First-principles data

Calculations on an ordered alloy with zinc at a site fraction x = 1/16 on the molybdenum sublattice of Mo (Im-3m, cubic) (uncharged Mo15Zn ordered cell, symmetry Pm-3m) with RPBE yield a mean lattice constant a (of the host's cell) of 3.172 Å.